Computed values

the F_Si defect in the topmost plane of the Si-terminated (111) surface of CoSi₂ was studied in BEEF-vdW on rescaled rev-vdW-DF2 geometries (remark: the same calculation in rev-vdW-DF2 missed its lab check on pure metals; the thin clean slab is slightly more stable with its upper planes slid), where its substitution energy (F taken from gaseous HF minus ½ H2, Si returned to solid Si) equals 1.14 eV and its segregation energy (from the like site 6.1 Å deep, negative if this site is favored) equals -1.63 eV. Within r²SCAN, a boron–copper defect pair (B(Si)–Cuᵢ) in quartz (silica) in P3₂21 (charge +1, C1 symmetry, local vibrational mode: the 3rd highest of 3, in a phonon gap) is found to have a share of the mode's kinetic energy (on the defect's B) of 0.21, a share of the mode's kinetic energy (on a nearby Si, the highest in share of 3 such) of 0.15, a share of the mode's kinetic energy (on a nearby Si, the 2nd highest in share of 3 such) of 0.15, a share of the mode's kinetic energy (on an O 1.41 Å from the defect's B) of 0.13, a share of the mode's kinetic energy (on an O 1.39 Å from the defect's B) of 0.10 and a share of the mode's kinetic energy (on an O 1.54 Å from the defect's B) of 0.07. wurtzite-structure ZnO with 66.7% of its cation sites occupied by Mg ((0001) film at -3% biaxial strain, one quasi-random Mg32Zn16O48 cell, uniform polarization reversal through the layered hexagonal structure) was studied in r²SCAN, where its spontaneous polarization (half the charge switched along c) equals 92.0 μC/cm². Within r²SCAN, Mg_In near the a-HfO₂/a-In₃GaZn₂O₈ interface (3.2 Å into the amorphous In3GaZn2O8 from interface 1) (remark: one site in one model; the glass itself may hold the carrier; the same calculation in HSE06 missed its lab check) is found to have a transition level above valence band of amorphous In3GaZn2O8 (+1/-1) of 0.14 eV. OSiO* → SiO* + O* on Ru(0001) was studied in r2SCAN+rVV10//rev-vdW-DF2 (remark: not checked against measurements), where its reaction energy (each species adsorbed separately) equals -0.19 eV. The reaction H* → H(g) (desorption of a radical) at a surface C atom on H-covered diamond(111) (0.88 nm² cell) was studied in r2SCAN+rVV10, where its length of the C-H bond before it breaks equals 1.10 Å. Within r2SCAN with HSE06 band edges, the sodium interstitial in Si₂CN₄ (silicon carbodiimide nitride) in Aea2 (with the pure elements as reservoirs) (remark: a lower state may be missing; not checked against measurements) is found to have a formation energy with Fermi level in mid gap of -0.75 eV and a most stable charge with Fermi level in mid gap of 1 e. Within r²SCAN, Li/Zr co-substituted GaN in the layered hexagonal phase, kept flat, with cation-site fractions of 4.17% and 8.33%, respectively (stress-free, one quasi-random Ga42Zr4Li2N48 cell) (remark: not checked against measurements) is found to have an energy relative to the wurtzite phase of 371.1 meV per formula unit. A carbon–oxygen defect pair (C(N)–O(N)) in wurtzite aluminum nitride (in its lowest form at each charge) was studied in r²SCAN (remark: the pair may not be bound; not checked against measurements), where its lowest principal value of the elastic dipole (positive if it expands the crystal) (charge +2, Fermi level at the valence band top) equals -2.5 eV, its middle principal value of the elastic dipole (positive if it expands the crystal) (charge +2, Fermi level at the valence band top) equals 3.2 eV and its highest principal value of the elastic dipole (positive if it expands the crystal) (charge +2, Fermi level at the valence band top) equals 14.5 eV. Within r²SCAN, an O atom (bonded to 3 In; 3.21 Å from the defect) at interstitial H (charge -1; as H on metal; nearest metals Zn at 1.6 Å, Ga at 1.8 Å, Ga at 2.7 Å, In at 3.1 Å and Ga at 3.3 Å) in amorphous-phase InGaZnO₄ (remark: not checked against measurements; a learned potential made the glass; usually not the lowest form at this charge; without the cell's charged background, about 0.2 eV higher per unit of positive charge; with the core hole its sign may differ) is found to have an initial-state O 1s binding-energy shift (relative to its element's mean in the defect-free film) of -0.11 eV and an initial-state O 1s binding-energy shift (relative to the same atom without the defect) of -0.07 eV. Within HSE06-D3(BJ)//r2SCAN+rVV10, the reaction LaI* + F* + SiI4(g) → LaI2* + SiFI3(g) at a top La atom (originally bonded to 9 F) on LaF3(0001) (1.33 nm² cell) (remark: not checked against measurements) is found to have a reaction energy of the ligand's uptake of -0.80 eV. Randomly distributed C vacancies in WC (tungsten carbide) in P6̄m2 (11.8 per 100 lattice sites, or 24% of the C sites, atoms at rest, averaged over directions) was studied in LDA + Kubo-Greenwood on PBEsol geometries (remark: not checked against measurements), where its residual resistivity equals 161 μΩ cm and its residual resistivity per defect concentration equals 14 μΩ cm per % of sites. the gas-phase reaction Zr(nPr)(OMe)3 → Zr(OMe)3 + nPr was studied in a collision-limit estimate on CCSD(T)//PBE0-D3(BJ) (remark: not checked against measurements), where its log10 of an upper bound on the high-pressure rate constant in s⁻¹ (200 °C) equals -10.7, its log10 of an upper bound on the high-pressure rate constant in s⁻¹ (300 °C) equals -5.2 and its log10 of an upper bound on the high-pressure rate constant in s⁻¹ (400 °C) equals -1.4. Within HSE, Al migration by the vacancy mechanism in wurtzite GaN in P63mc (path: the lowest for long-range travel within one plane, on Ga's site, paired with a vacancy of Ga, charge -3) (remark: a rival form or path lies close; not checked against measurements) is found to have a lowest principal value of the saddle's elastic dipole less the ground state's orientation average (positive if it expands the crystal) of -12.5 eV, a middle principal value of the saddle's elastic dipole less the ground state's orientation average (positive if it expands the crystal) of -4.7 eV and a highest principal value of the saddle's elastic dipole less the ground state's orientation average (positive if it expands the crystal) of 4.6 eV. the cobalt–arsenic neutral-atom pair in isolation (lowest electronic state found, head-on collision, by centre-of-mass energy) was studied in scalar-relativistic ωB97M-V (remark: not checked against measurements), where its distance of closest approach (at 1 eV) equals 1.727 Å, its distance of closest approach (at 3 eV) equals 1.630 Å, its distance of closest approach (at 10 eV) equals 1.450 Å, its distance of closest approach (at 30 eV) equals 1.240 Å, its distance of closest approach (at 100 eV) equals 0.998 Å and its distance of closest approach (at 300 eV) equals 0.782 Å. Within HSE, near-interfacial nitrogen vacancy in the SiO₂/GaN(11̄00) system (0.6 Å into the GaN from interface 2, at a site bonded to 3 Ga + 1 Si) (remark: one site in one model; a metastable level; the defect moves or rebonds away from this site; includes a wider rearrangement of the stack; not converged with the cell's size; this method missed its lab check; includes rebonding) is found to have a vertical level above valence band of GaN (charge +3 to +2) of 3.13 eV, a relaxation energy after the vertical transition (charge +3 to +2) of 1.52 eV, a vertical level above valence band of GaN (charge +2 to +3) of 0.21 eV, a relaxation energy after the vertical transition (charge +2 to +3) of 1.40 eV and a mass-weighted displacement ΔQ between the charge states (+3/+2) of 9.6 amu^½ Å. gaseous Zn(iBu) (name: isobutylzinc) was studied in ωB97X-D3(BJ), where its Zn-C distance (center to ligand) equals 2.050 Å. Within r2SCAN on HSE06 geometries, manganese on the gallium site in beta-gallium oxide (charge 0, spin 2, on the Ga site with 6 O at a mean 2.00 Å, about C1 symmetry, nucleus: Ga with 6 O at 1.94 to 2.07 Å, 3.06 Å from the atom with the most spin, mean of 2 alike) is found to have a quadrupole coupling eQVzz/h of ⁶⁹Ga of 10.4 MHz and a net spin on the atom (in its Voronoi cell) of 0.004 electrons. Within r2SCAN-D4/SMD//B3LYP-D4 with 12 explicit outer waters, the aqueous equilibrium [Cu(OH)(H2O)] ⇌ [Cu(OH)2]⁻ + H⁺ (remark: the same calculation in ωB97M-V/SMD missed its lab check; the method's mean absolute error on like measurements is 2.6 log units) is found to have a pKa at 25 °C of 9.0. Within HSE, Ag₂AlLi in Fm3̄m (r2SCAN structure) is found to have a ballistic conductance per area (across the (001) plane) of 0.858 ×10¹⁵ S/m², a ballistic conductance per area (across the (110) plane) of 0.845 ×10¹⁵ S/m² and a ballistic conductance per area (across the (111) plane) of 0.875 ×10¹⁵ S/m². Within r²SCAN, CaCu5 in P6/mmm (remark: not checked against measurements) is found to have an electron-phonon coupling constant λ of 0.216, a transport electron-phonon coupling constant λ_tr (along a) of 0.201, a transport electron-phonon coupling constant λ_tr (along c) of 0.228 and a logarithmic average phonon energy ω_log of 15.2 meV. B2 LuMg (r2SCAN structure) was studied in r2SCAN+SOC, where its ballistic conductance per area (across the (001) plane) equals 0.634 ×10¹⁵ S/m², its ballistic conductance per area (across the (110) plane) equals 0.689 ×10¹⁵ S/m² and its ballistic conductance per area (across the (111) plane) equals 0.671 ×10¹⁵ S/m². Within r2SCAN+rVV10, the reaction Si-O + H2 → Si-H + H-O of one molecule with one Si-O bond in amorphous SiOCN with 11% H (modelled as Si40O40N18C10H14) (at one 1.66 Å bond picked for a low product, with the attacked Si bonded to 2 O, 1 N and 1 C, and the leaving O to 2 Si at an angle of 172° to the bond, in the product) (remark: the glass is a bond-switching model) is found to have a Bader charge of the attacked Si of 2.97 e, a Bader charge of the leaving O of -1.50 e, a Bader charge of the molecule's attacking H of -0.64 e and a Bader charge of the transferred H of 0.66 e. An In atom (bonded to 5 O at 2.04 to 2.15 Å) in amorphous In-Ga-Zn oxide (In:Ga:Zn = 2:2:1) (defect-free, quenched sample 8) was studied in r²SCAN (remark: such values missed their lab check, which had only other elements; a learned potential made the glass), where its quadrupole coupling C_Q of ¹¹⁵In equals 148 MHz and its field-gradient asymmetry η equals 0.50. An O atom (bonded to 2 In, 1 Ga and 1 Zn; 3.31 Å from the defect) at an O vacancy holding two H (charge 0; as two H on metals; the missing O was bonded to 3 In and 1 Ga; nearest metals Ga at 1.9 Å, In at 2.3 Å, In at 2.3 Å, In at 2.4 Å and In at 3.5 Å) in amorphous InGaZnO_x (In/Ga/Zn molar ratio 5/1/3) was studied in r²SCAN (remark: such values missed their lab check; a learned potential made the glass), where its quadrupole coupling C_Q of ¹⁷O equals 2.63 MHz and its field-gradient asymmetry η equals 0.39. the Ni(CH₃CH(CH₃)NCHCHNC(CH₃)CH₃) adsorbate on the Ni(111) slab was studied in rev-vdW-DF2 (remark: this method missed its lab check), where its formation energy (against Ni(s), CH4(g), NH3(g) and H2(g)) equals 6.92 eV. an O vacancy near the interface of amorphous SiO2 on amorphous InGaZnO4 (3.2 Å into the amorphous SiO2 from interface 1, at a site bonded to 2 Si) was studied in HSE (remark: one site in one model; one charge is only metastable; includes a wider rearrangement of the stack; not converged with the cell's size; this method missed its lab check), where its transition level above valence band of amorphous InGaZnO4 (+2/+1) equals 4.85 eV, its transition level below conduction band of amorphous InGaZnO4 (+2/+1) equals -2.22 eV, its transition level above valence band of amorphous SiO2 (+2/+1) equals 5.44 eV, its transition level below conduction band of amorphous SiO2 (+2/+1) equals 2.03 eV, its transition level above valence band of amorphous InGaZnO4 (+2/0) equals 2.95 eV and its transition level below conduction band of amorphous InGaZnO4 (+2/0) equals -0.33 eV. Within transition-state theory on r2SCAN+rVV10, SiH4 adsorbed on bare (111) face of copper (0.88 nm² cell) is found to have a Arrhenius activation energy of molecular desorption (250 °C) of 0.58 eV, a log10 of the prefactor of molecular desorption in s⁻¹ (250 °C) of 15.6, a log10 of the rate constant of molecular desorption in s⁻¹ (150 °C) of 8.6, a log10 of the rate constant of molecular desorption in s⁻¹ (250 °C) of 10.0, a log10 of the rate constant of molecular desorption in s⁻¹ (350 °C) of 10.9 and a log10 of the rate constant of molecular desorption in s⁻¹ (450 °C) of 11.5. gaseous YCl2 (name: yttrium dichloride) was studied in ωB97M-V//ωB97X-D3(BJ), where its change in the cation's energy on relaxing from the neutral's geometry equals -0.10 eV and its change in the anion's energy on relaxing from the neutral's geometry equals -0.16 eV. Within PW6B95-D3(BJ)//ωB97X-D3(BJ), the abstraction reaction Zn(C₂H₅)₂ + OH → Zn(C₂H₄)(C₂H₅) + H₂O in the gas phase (remark: the same calculation in ωB97M-V missed its lab check on activation energies) is found to have an activation enthalpy at 298 K (from separated reactants, doublet path) of -99.0 kJ/mol. Within PBEsol on HSE06 geometries, a gallium–phosphorus divacancy (V(Ga)–V(P)) in zinc-blende gallium phosphide in F4̄3m (charge +2, spin 1, about Cs symmetry, nucleus: Ga with 4 P at 2.35 to 2.37 Å, 2.35 Å from the atom with the most spin) is found to have a net spin on the atom (in its Voronoi cell) of 0.010 electrons. Within RPBE//rev-vdW-DF2, the reaction Al(C2H5)(Cp)* → Al(Cp)* + C2H5* on Al-terminated Al3Ti(110) (remark: the saddle has no imaginary mode on a rigid slab) is found to have an activation barrier from the adsorbed reactant of 0.09 eV.